Computed values

## tetragonal Hf2PdCu2 in P4/mbm, No. 127
OFR2 results
density of states within about 0.4 eV of the Fermi level: 0.755 states/eV per atom

## monoclinic FeRhS4 in P21/c, No. 14, neutral S_Rh defect, 24-atom cell
MS-PBEl results
density of states within about 0.4 eV of the Fermi level: 0.597 states/eV per atom

## monoclinic Hf5C4N in C2/m, No. 12, Mo_Hf defect (site 1 of 3), 1 in 15
DFT-PBEsol results
substitution energy: 2.75 eV

## NbMo2SSe5, ultrathin sheet
DFT-PBEsol results
density of states within about 0.4 eV of the Fermi level: 0.407 states/eV per atom

## orthorhombic ordered PbS0.8Te0.2(0 1 0) in Immm, No. 71, 12.1 Å film
hybrid DFT (HSE06) results
ionization energy: 4.69 eV

## trigonal Sr3TiFe2O9 in P-3m1, No. 164, neutral V_O defect (next to 1 Fe and 1 Ti), 45-atom cell
DFT (r2SCAN) results
remark: doubtful
spin polarisation near the Fermi level: -10.17 %

## tetragonal Sc4RuIr3 in I4/mmm, No. 139, neutral V_Ru defect, 32-atom cell
DFT-PBEsol results
density of states within about 0.4 eV of the Fermi level: 0.344 states/eV per atom

## rhombohedral Ta4Mo3 in R-3m, No. 166
WC results
density of states within about 0.2 eV of the Fermi level: 0.737 states/eV per atom